Crystal; Symmetry; Case; Functional; Result
Si2CGe; #156; (11-20) face, film thickness 3.4 Å; PET-OMAD-S (machine-learned potential); surface energy γ 0.60 J/m²
Pt3Sn; #65; (110) biaxial strain, ε∥ = -1.5%; r2SCAN; N(E) within ~0.4 eV of EF 0.294 states/eV per atom
WAlBi; #107; (100) face, film thickness 7.0 Å; PBE; "average nearest-neighbor distance 2.616 angstrom; vertical distance between the film's topmost and bottommost nuclei 8.222 angstrom; shortest interatomic distance 2.348 angstrom"
ordered Ta0.5Nb0.5C; -; thin (110)-oriented layer, parent-cubic {100} orientation, thickness of about 11 Å, with replacement of the outermost niobium by hafnium; PW91; WF 3.20 eV
InGaPAs; Cm; -; HSE06@PBE; calculated VBM–CBM gap 0.84 eV
MgMn6Ga3As3; #187; -; PBE; E_form -0.19 eV atom⁻¹
TiCrCo4; F-43m; -; PBE; "N(E) within ~0.4 eV of EF 1.489 states/eV per atom; degree of spin polarisation around EF -10.36 %; maximum local spin moment 2.604 μ_B"
ordered Sn0.5Si0.5O2; #65; (010) face, film thickness 6.4 Å; PBE0@PBE; electron affinity 5.17 eV
ordered K0.75Na0.25; #225; -; PET-OMAD-S (machine-learned potential); V/N 60.6 Å³/atom
WTaSi4; #65; -; PBE; V/N 14.2 Å³/atom
ordered Hf0.5Ti0.5Si2; #22; -; MACE-MPA-0 (machine-learned potential); V/N 15.2 Å³/atom
3R-Ta2CS2; #166; iodine-on-sulfur substitution (I_S), sublattice concentration 1/14; PBE+D3(BJ); energy of substitution 1.02 eV